First-principles data

SbAs3 [R3m] | LDA | maximum phonon frequency at Γ (simulation cell): 225.3 1/cm
M'-type YTaO₄, neutral Y-on-Ta antisite defect (Y_Ta), 24-atom supercell, elemental reference states | LAK (remark: doubtful: it includes the strain energy of another functional's geometry) | defect formation energy: 5.3 eV
monoclinic NiPt₃GeSi₃ [Pm] | RPBE | electronic DOS in a window of about ±0.4 eV centered on the Fermi energy: 0.298 states/eV per atom
tetragonal TaSTe [I-4m2], neutral Ta vacancy (V_Ta), 24-atom supercell, elemental reference states | r2SCAN | defect formation energy: 2.1 eV
monoclinic ordered HfSnS₁.₅Te₁.₅Se [Pm] | revPBE | electronic DOS in a window of about ±0.4 eV centered on the Fermi energy: 0.215 states/eV per atom
monoclinic Pt₆CoNiGe₄Si₄ [Cm] | PBE | avg. distance from Ni to its 10 NNs: 2.638 Å | avg. distance from Co to its 10 NNs: 2.628 Å
CaCdSn2O6 [R3] | PBE | mixing enthalpy with respect to R-3 CaSnO₃ and R-3 CdSnO₃: -6.158 meV/atom
Au, (110)-oriented film, thickness ~9 Å, Ni replacing the outermost Au atoms | PBE | electronic DOS in a window of about ±0.2 eV centered on the Fermi energy: 1.202 states/eV per atom | spin polarization near EF: -66.29 % | highest spin magnetic moment among all atomic sites: 0.551 μB
rhombohedral GeSb₂Se₄ [R-3m], neutral Ge vacancy (V_Ge), 28-atom supercell, elemental reference states | PBEsol (remark: doubtful) | defect formation energy: 1.0 eV
vacancy-ordered double perovskite Cs₂SnCl₆ [Fm-3m], neutral Sn vacancy (V_Sn), 36-atom supercell, elemental reference states | PBE | defect formation energy: 6.8 eV
orthorhombic CoFe [Cmmm] | r2SCAN | electronic DOS in a window of about ±0.2 eV centered on the Fermi energy: 0.484 states/eV per atom | average Fermi velocity: 5.631 10⁵ m/s | spin polarization near EF: -48.41 % | highest spin magnetic moment among all atomic sites: 2.888 μB [experiment: CoFe (ordered CsCl type, Pm-3m): ordered moment = 3.05 μB (for Fe, approximate)]
monoclinic ordered Ge₁.₅Sn₁.₅N₄ [C2] | PET-MAD-S 1.6 (machine-learned potential) | volume: 13 Å³/atom